Calculated properties

We ran r2SCAN meta-GGA on Ru8Ge (I4/mmm) and found that its density of states within about 0.2 eV of the Fermi energy is 0.815 states/eV per atom.
We ran DFT (PBEsol) on SnIr7 (Fm-3m) (on the lattice of Pt7Sn) and found that its density of states within about 0.2 eV of the Fermi energy is 0.898 states/eV per atom, its G_VRH is 145.0 GPa, its modulus of elasticity (Hill average) is 363.6 GPa, its elastic stiffness c11 is 408.6 GPa, its elastic stiffness c12 is 165.6 GPa and its elastic stiffness c44 is 163.1 GPa.
When Pd2Nb3TaSi4 (Cm) is calculated with GAM, the density of states within about 0.2 eV of the Fermi energy is 0.308 states/eV per atom.
We ran TASK on Bi2Te3-type In2Te3 (R-3m) and found that its density of states within about 0.2 eV of the Fermi energy is 0.169 states/eV per atom.
We ran r2SCAN meta-GGA on Al5AgNi2Co2 (P2/m) (at 4 GPa) and found that its density of states within about 0.2 eV of the Fermi energy is 0.458 states/eV per atom.
We ran r2SCAN meta-GGA on Al6AgCo (P-6m2) and found that its density of states within about 0.2 eV of the Fermi energy is 0.463 states/eV per atom.
When ZnCoLa (P-62m) is calculated with r2SCAN meta-GGA, the density of states within about 0.2 eV of the Fermi energy is 0.663 states/eV per atom.
We ran OFR2 on SnCd3O (Pm-3m) and found that its density of states within about 0.2 eV of the Fermi energy is 0.381 states/eV per atom.
We ran r2SCAN+rVV10 on ReTa2 (I4/mmm) (on the lattice of Ta2Cr) and found that its density of states within about 0.2 eV of the Fermi energy is 0.313 states/eV per atom and its Fermi velocity averaged over the Fermi surface is 8.489 10⁵ m/s.
We ran OFR2 on InHfTi2N4 (P2/m) and found that its density of states within about 0.2 eV of the Fermi energy is 0.485 states/eV per atom.
When ZrHfI4Cl2 (C2) (-1% biaxial strain in the (001) plane) is calculated with DFT-LDA (remark: doubtful), the density of states within about 0.2 eV of the Fermi energy is 0.479 states/eV per atom.
We ran r2SCAN meta-GGA on MnTa2S2Se4 (P3m1) and found that its density of states within about 0.2 eV of the Fermi energy is 0.360 states/eV per atom, its spin polarization P close to the Fermi level is -7.79 % and its highest spin magnetic moment among all atomic sites is 3.536 μB.
We ran vdW-DF3-opt1 on CoW (Pmma) and found that its density of states within about 0.2 eV of the Fermi energy is 0.834 states/eV per atom and its Fermi velocity averaged over the Fermi surface is 4.048 10⁵ m/s.
When RhV3Ta2 (R-3m) is calculated with OFR2, the density of states within about 0.2 eV of the Fermi energy is 1.079 states/eV per atom.
We ran DFT-LDA on In2Au2Sb (P-3m1) (+2% biaxial strain in the (0001) plane, other dimensions held) (remark: doubtful) and found that its density of states within about 0.2 eV of the Fermi energy is 0.409 states/eV per atom.
We ran rMS-RPBEl on CuAg2SbS4 (I-42m) and found that its density of states within about 0.2 eV of the Fermi energy is 0.062 states/eV per atom.
We ran DFT (PBEsol) on BaNbS3 (Pm-3m) (+0.5% biaxial strain in the (001) plane) and found that its density of states within about 0.2 eV of the Fermi energy is 0.281 states/eV per atom, its strain energy per atom is 0.555 meV per atom and its average in-plane normal stress (+ tensile, − compressive) is 0.879 GPa.
We ran r2SCAN meta-GGA on Bi2GaSr (P4/mmm) and found that its density of states within about 0.2 eV of the Fermi energy is 0.344 states/eV per atom and its Fermi velocity averaged over the Fermi surface is 8.996 10⁵ m/s.
When CoMo5Ta2 (Pmmm) is calculated with r2SCAN meta-GGA, the density of states within about 0.2 eV of the Fermi energy is 0.503 states/eV per atom, the spin polarization P close to the Fermi level is 4.29 % and the highest spin magnetic moment among all atomic sites is 1.649 μB.
We ran DFT (PBEsol) on Sc2C (P-3m1) (-0.75% biaxial strain in the (0001) plane) and found that its density of states within about 0.2 eV of the Fermi energy is 0.878 states/eV per atom, its Fermi velocity averaged over the Fermi surface is 2.143 10⁵ m/s, its strain energy per atom is 1.788 meV per atom and its average in-plane normal stress (+ tensile, − compressive) is -1.917 GPa.
When Al2Zn2MgCa (P-3m1) is calculated with HSE06 hybrid DFT, the density of states within about 0.2 eV of the Fermi energy is 0.280 states/eV per atom.
When Ru2GdKO6 (P4/mmm) (on the lattice of KLaRu2O6) is calculated with LAK (remark: doubtful: the cells may be in different spin or electronic states, so their differences needn't come from the stated change), the density of states within about 0.2 eV of the Fermi energy is 0.308 states/eV per atom.
We ran DFT (PBEsol) on SnGeSi (P-3m1) and found that its density of states within about 0.2 eV of the Fermi energy is 0.228 states/eV per atom.
We ran DFT (PBEsol) on V3Cr (P4/nmm) and found that its density of states within about 0.2 eV of the Fermi energy is 1.310 states/eV per atom.
When IrNb4Ti5 (P4/mmm) is calculated with DFT-LDA, the density of states within about 0.2 eV of the Fermi energy is 1.488 states/eV per atom.
When FeBi2TiO6 (R-3) (-3% biaxial strain in the (0001) plane) is calculated with DFT (PBEsol), the density of states within about 0.2 eV of the Fermi energy is 0.424 states/eV per atom, the spin polarization P close to the Fermi level is -98.49 %, the highest spin magnetic moment among all atomic sites is 3.565 μB, the strain energy per atom is 19.22 meV per atom and the average in-plane normal stress (+ tensile, − compressive) is -8.244 GPa.
When Ni3Pd3Fe2 (Pm) (+1.5% biaxial strain in the (001) plane, other dimensions held) is calculated with TASK, the density of states within about 0.2 eV of the Fermi energy is 0.923 states/eV per atom, the spin polarization P close to the Fermi level is -71.84 % and the highest spin magnetic moment among all atomic sites is 3.182 μB.
We ran r2SCAN meta-GGA on Zr3Ga4 (Immm) (-1% biaxial strain in the (001) plane) and found that its density of states within about 0.2 eV of the Fermi energy is 0.409 states/eV per atom, its strain energy per atom is 3.311 meV per atom and its average in-plane normal stress (+ tensile, − compressive) is -2.735 GPa.
We ran DFT-LDA on NaCl-type CdTe and found that its density of states within about 0.2 eV of the Fermi energy is 0.508 states/eV per atom and its Fermi velocity averaged over the Fermi surface is 5.723 10⁵ m/s.
When In2PdF5 (P4/mmm) is calculated with DFT (PBEsol), the density of states within about 0.2 eV of the Fermi energy is 0.067 states/eV per atom.
We ran DFT (PBEsol) on LuC2 (C2/c) and found that its density of states within about 0.2 eV of the Fermi energy is 0.244 states/eV per atom, its G_VRH is 52.16 GPa, its modulus of elasticity (Hill average) is 135.8 GPa, its isotropic Poisson ratio (VRH) is 0.302, its isotropic aggregate V_P is 4.556 km/s and its speed of sound (shear waves, polycrystal) is 2.427 km/s.
When Co6PdFe (Pmm2) is calculated with DFT (PBEsol), the density of states within about 0.2 eV of the Fermi energy is 0.934 states/eV per atom, the spin polarization P close to the Fermi level is -67.13 % and the highest spin magnetic moment among all atomic sites is 2.602 μB.